Task: estimate the r²SCAN result for a SnYCsCl6(11-20) slab (P312) (7.2 Å thick).
Answer: ionization potential 6.93 eV

Task: estimate the r²SCAN result for an AgDyTe2(001) slab (P-42_1m) (4.7 Å thick) (remark: doubtful: the cell isn't fully relaxed).
Answer: ionization potential 5.81 eV

Task: estimate the HSE06 result for a Ca4N2ClI(11-20) slab (R-3m) (5.5 Å thick).
Answer: ionization potential 3.42 eV

Task: estimate the PBEsol result for a NbCuO3(010) slab (P-1) (18.0 Å thick).
Answer: ionization potential 5.45 eV

Q: What does r²SCAN give for a Cd6S5Te(100) slab (C2) (18.9 Å thick)?
A: The ionization potential is 5.93 eV.

Q: What does TASK give for the (11-20) surface of SrPdF6 (R-3m) (7.3 Å film)?
A: The ionization potential is 8.87 eV.

Q: What does TASK give for a (110) film of MgF2 (about 10 Å thick)?
A: The ionization potential is 9.18 eV.

Q: What does r2SCAN+D4 give for a Bi3NaO4Br2(110) slab (Amm2) (7.8 Å thick)?
A: The ionization potential is 5.64 eV.